Calculated properties

the BiSnInMg(110) surface [P4mm, No. 99] (9.7 Å film) was studied in LDA (remark: doubtful: it includes the strain energy of another functional's geometry), where its E_surf equals 0.5 J/m2.